{"compound": "bare Co(0001)", "system": "tetrakis(dimethylamido)molybdenum adsorbed, 0.84 nm² cell", "method": "r²SCAN+rVV10", "remark": "crowded by its periodic images", "shortest adsorbate–surface Mo–Co distance (Mo of the adsorbate, Co of the surface) [Å]": 2.64, "shortest adsorbate–surface N–Co distance (N of the adsorbate, Co of the surface) [Å]": 2.00, "adsorption-induced elongation of the molecule's longest-stretched Mo-N bond [%]": 15, "net molecular charge in the adsorbed state (Bader partitioning) [e]": -0.13}